Simulation summary

intermetallic Ta5VPt2 (P-4m2, No. 115) by PBEsol+DMFT -> largest long-lived d-shell local moment in the paramagnetic state 0.676 μB, max. instantaneous d moment 1.975 μB
Co4V2Si3Ge (Amm2, No. 38) by PBEsol+DMFT -> largest long-lived d-shell local moment in the paramagnetic state 1.379 μB, max. instantaneous d moment 2.348 μB, quasiparticle mass enhancement 1/Z 2.162
intermetallic CoPd (Pmma, No. 51) by PBEsol+DMFT -> largest long-lived d-shell local moment in the paramagnetic state 1.663 μB, max. instantaneous d moment 1.905 μB, quasiparticle mass enhancement 1/Z 4.915
intermetallic RhCoAl2 (P4/mmm, No. 123) by PBEsol+DMFT -> largest long-lived d-shell local moment in the paramagnetic state 0.238 μB, max. instantaneous d moment 1.359 μB, quasiparticle mass enhancement 1/Z 1.376
MnBSi(010) surface (P2_1/m, No. 11), 7.1 Å thick film by PBEsol+DMFT -> largest long-lived d-shell local moment in the paramagnetic state 1.084 μB, max. instantaneous d moment 2.204 μB, quasiparticle mass enhancement 1/Z 1.827
intermetallic RuCo3Ni3 (I4mm, No. 107) by PBEsol+DMFT -> largest long-lived d-shell local moment in the paramagnetic state 1.180 μB, max. instantaneous d moment 1.706 μB, quasiparticle mass enhancement 1/Z 2.443
Fe8Co2Pd4CuNi (I4/mmm, No. 139) by PBEsol+DMFT -> largest long-lived d-shell local moment in the paramagnetic state 2.362 μB, max. instantaneous d moment 2.663 μB
CuCrO2 (Cmcm) by PBEsol+DMFT -> largest long-lived d-shell local moment in the paramagnetic state 2.892 μB, max. instantaneous d moment 3.042 μB
BaSr2Fe2O6 (I4/mmm), (101) surface, 7.6 Å film by PBEsol+DMFT (remark: not the ground state) -> largest long-lived d-shell local moment in the paramagnetic state 4.690 μB, max. instantaneous d moment 4.719 μB
intermetallic LaNi4Cu (P-6m2, No. 187), Mn at the Cu position, 1 in every 6 substituted by PBEsol+DMFT -> largest long-lived d-shell local moment in the paramagnetic state 3.501 μB, max. instantaneous d moment 3.660 μB
intermetallic CoPd8 (I4/mmm, No. 139) by PBEsol+DMFT -> largest long-lived d-shell local moment in the paramagnetic state 1.930 μB, max. instantaneous d moment 2.021 μB
intermetallic CrGaAl2 (I4/mmm, No. 139) by PBEsol+DMFT -> largest long-lived d-shell local moment in the paramagnetic state 1.651 μB, max. instantaneous d moment 2.475 μB
TiCr2O6 (titanium chromium oxide) (P-31m, No. 162) by PBEsol+DMFT -> largest long-lived d-shell local moment in the paramagnetic state 1.863 μB, max. instantaneous d moment 2.335 μB, quasiparticle mass enhancement 1/Z 3.813
CaCoAsO4F (C2/c, No. 15), neutral Ca antisite on the Co site, simulation box of 32 atoms by PBEsol+DMFT -> largest long-lived d-shell local moment in the paramagnetic state 2.890 μB, max. instantaneous d moment 2.910 μB
TlSe-type InGaTe2 (I4/mcm, No. 140), Ni at the In position, 1 in every 8 substituted by PBEsol+DMFT -> largest long-lived d-shell local moment in the paramagnetic state 0.992 μB, max. instantaneous d moment 1.032 μB
intermetallic CoAg2Cu2 (Fmmm, No. 69) by PBEsol+DMFT -> largest long-lived d-shell local moment in the paramagnetic state 1.370 μB, max. instantaneous d moment 1.739 μB, quasiparticle mass enhancement 1/Z 5.069
intermetallic ZrNbFeCo3 (R3m, No. 160) by PBEsol+DMFT -> largest long-lived d-shell local moment in the paramagnetic state 0.877 μB, max. instantaneous d moment 1.974 μB, quasiparticle mass enhancement 1/Z 1.604
intermetallic Fe5Al8 (I-43m, No. 217), Mn at the Al position (12-fold site), 1 in every 16 substituted by PBEsol+DMFT -> largest long-lived d-shell local moment in the paramagnetic state 2.313 μB, max. instantaneous d moment 2.772 μB
YRhTe (yttrium rhodium telluride) (F-43m, No. 216) by PBEsol+DMFT -> largest long-lived d-shell local moment in the paramagnetic state 0.026 μB, max. instantaneous d moment 1.096 μB
intermetallic W2Rh3Co3 (P-6m2, No. 187), neutral H interstitial defect, simulation box of 24 atoms by PBEsol+DMFT -> largest long-lived d-shell local moment in the paramagnetic state 0.309 μB, max. instantaneous d moment 1.496 μB
intermetallic MnAu2Ag (I-4m2, No. 119) by PBEsol+DMFT -> largest long-lived d-shell local moment in the paramagnetic state 3.935 μB, max. instantaneous d moment 4.007 μB
InNiSb (indium nickel antimonide) (F-43m, No. 216), (110) slab, 4.4 Å thick film by PBEsol+DMFT -> largest long-lived d-shell local moment in the paramagnetic state 0.075 μB, max. instantaneous d moment 0.959 μB, quasiparticle mass enhancement 1/Z 1.249
TiCo4Cu (F-43m), neutral Ti-on-Cu antisite, 24-atom cell by PBEsol+DMFT -> largest long-lived d-shell local moment in the paramagnetic state 0.435 μB, max. instantaneous d moment 1.625 μB
intermetallic V2MnPd8, (100)-oriented film, slab thickness of about 13 Å, surface indexed in the ordered cell by PBEsol+DMFT -> largest long-lived d-shell local moment in the paramagnetic state 4.001 μB, max. instantaneous d moment 4.084 μB
intermetallic Ru2Pt2NiAl5 (P4/mmm, No. 123) by PBEsol+DMFT -> largest long-lived d-shell local moment in the paramagnetic state 0.072 μB, max. instantaneous d moment 1.359 μB
MnFe3N4 (manganese iron nitride) (I-42m, No. 121), neutral Mn antisite on the Fe site (site 2 of 2), simulation box of 32 atoms by PBEsol+DMFT -> largest long-lived d-shell local moment in the paramagnetic state 1.840 μB, max. instantaneous d moment 2.588 μB
intermetallic TiAl (I4_1/amd, No. 141) by PBEsol+DMFT -> largest long-lived d-shell local moment in the paramagnetic state 0.135 μB, max. instantaneous d moment 1.659 μB
Sr2CrTaO6 (strontium chromium tantalum oxide) (I4/m, No. 87) by PBEsol+DMFT (remark: not the ground state) -> largest long-lived d-shell local moment in the paramagnetic state 2.886 μB, max. instantaneous d moment 3.038 μB
VGeSb, (100)-oriented film, ca. 7 Å thick, in the ordered crystal's own setting, outermost V sites occupied by Ta by PBEsol+DMFT -> largest long-lived d-shell local moment in the paramagnetic state 0.370 μB, max. instantaneous d moment 1.934 μB, quasiparticle mass enhancement 1/Z 1.139
CaRhSi (calcium rhodium silicide) (P4/nmm, No. 129), (100) slab, 4.1 Å thick film by PBEsol+DMFT -> largest long-lived d-shell local moment in the paramagnetic state 0.064 μB, max. instantaneous d moment 1.082 μB, quasiparticle mass enhancement 1/Z 1.040
kagome-staircase Ni3V2O8, Ru at the vanadium position, 1 in every 4 substituted by PBEsol+DMFT -> largest long-lived d-shell local moment in the paramagnetic state 1.842 μB, max. instantaneous d moment 1.891 μB
MgScCrS4 (Imma) by PBEsol+DMFT -> largest long-lived d-shell local moment in the paramagnetic state 3.140 μB, max. instantaneous d moment 3.341 μB